Calculated properties

elementary step H2* → 2H* on Mo(110) in the presence of 12.5 CO* per nm², in-plane cell area 1.12 nm² by optB88-vdW//rev-vdW-DF2 (remark: not checked against measurements) => reaction energy E_rxn, non-interacting separate adsorbates -0.14 eV